Computed values

Within PET-MAD (a learned potential), C hopping along C(for Si²⁺)-O-Si⁴⁺ at a Si(001)/SiO2 interface, model A (across 17: Si-O-Si 144°) is found to have a defect formation energy E_form, taking the atom in crystalline silicon as the reference of 0.0878 eV and a hop reaction energy (E_FS − E_IS) of 2.05 eV.

an elementary Ge diffusion step along Si⁰→Si²⁺→O at the rough interface of SiO₂ with (001)-oriented silicon (entry 26, 2.38 Å Si–Si bond, 142° Si–O–Si angle) was studied in PET-MAD (a learned potential), where its defect formation energy E_form, taking the atom in crystalline silicon as the reference equals 3.98 eV and its hop reaction energy (E_FS − E_IS) equals -1.59 eV.

the Be hop at the Si(111)-SiO₂ interface (model E, across 14, path Si1+ → O → Si2+, Si-O-Si = 130 deg) was studied in PET-MAD (a learned potential), where its defect formation energy E_form, taking the atom in crystalline silicon as the reference equals -0.955 eV and its diffusion barrier equals 0.974 eV.

Within r2SCAN (VASP, on a learned potential's structure, mesh: 2, spin orbit: False), the Tl jump along Si¹⁺→O→Si⁴⁺ (crossing no. 33, θ(Si–O–Si) = 160°) in SiO₂/Si(110) interface structure A strained by -3.8% is found to have a defect formation energy E_form, taking the atom in crystalline silicon as the reference of 0.687 eV and a hop reaction energy (E_FS − E_IS) of 3.69 eV.